Simulation summary

Task: estimate the DFT (LDA) result for the (11-20) surface of Li2SrSe2 (P-3m1) (8.6 Å film).
Answer: ionization energy 4.99 eV

Task: estimate the DFT-HSE06 result for the (010) NbP2 surface (C2/m, #12) (thickness t = 9.7 Å) (remark: doubtful).
Answer: work function 4.57 eV

Task: estimate the DFT-r2SCAN result for the (11-20) RbZnP surface (P-6m2, #187) (thickness t = 8.1 Å).
Answer: calculated smallest direct gap 1.632 eV

Q: What does r2SCAN+SOC give for the (110) surface of YCuP (I41md) (5.5 Å film)?
A: The calculated smallest direct gap is 0.346 eV.